ωB97M-V/SMD//B3LYP-D4 with no outer waters gives the [PbBr(H$_2$O)$_4$]⁺ cation in water (roughly square pyramidal, singlet) a WBI(Pb–Br) of 0.57, a min. Pb–O(aqua) Wiberg bond order (WBO) of 0.16 and a max. WBI(Pb–OH2) of 0.24.